Within harmonic transition-state theory on optB88-vdW//rev-vdW-DF2, the elementary step CH$_{3}$CHNHCH$_{3}$* → CH$_{3}$CNHCH$_{3}$* + H* on the Ni-terminated (100) surface of δ-Ni$_{2}$Si (axes b < a < c) (remark: the same calculation in rev-vdW-DF2 missed its lab check on barriers) is found to have a log10 of the forward rate constant in s⁻¹ (200 °C) of 6.0, a log10 of the forward rate constant in s⁻¹ (300 °C) of 7.4, a log10 of the forward rate constant in s⁻¹ (400 °C) of 8.4 and a log10 of the backward rate constant in s⁻¹ (300 °C, per site at unit coverages) of 8.1. Within binary-encounter-Bethe (BEB) theory on Hartree-Fock orbitals with an ωB97M-V threshold, gaseous Ru(C2Me2)(CO)4 (name: (2-butyne)tetracarbonylruthenium) (remark: not checked against measurements; Hartree-Fock's electronic state may differ from DFT's) is found to have a total electron-impact ionization cross section at 50 eV of 21.9 Å², a total electron-impact ionization cross section at 70 eV of 24.0 Å², a total electron-impact ionization cross section at 100 eV of 24.1 Å², a total electron-impact ionization cross section at 200 eV of 20.1 Å², a total electron-impact ionization cross section at 500 eV of 12.3 Å² and a total electron-impact ionization cross section at 1000 eV of 7.60 Å².